Simulation summary

Within DFT (r2SCAN), HfNb2AlC2 in P63/mmc is found to have a small-sphere absorption in water over the 400–700 nm range of 11 μm²/μm³ and a small-sphere absorption in water over the 700–1350 nm range of 4.7 μm²/μm³.
HfZr5Ru6 in #71 was studied in DFT (r2SCAN), where its small-sphere absorption in water over the 400–700 nm range equals 10 μm²/μm³ and its small-sphere absorption in water over the 700–1350 nm range equals 4.6 μm²/μm³.
Sc6Bi5Sb in #12 was studied in r²SCAN+rVV10, where its small-sphere absorption in water over the 400–700 nm range equals 12 μm²/μm³ and its small-sphere absorption in water over the 700–1350 nm range equals 4.0 μm²/μm³.
Within DFT (r2SCAN), NbIrZn in #63 is found to have a small-sphere absorption in water over the 400–700 nm range of 11 μm²/μm³ and a small-sphere absorption in water over the 700–1350 nm range of 4.8 μm²/μm³.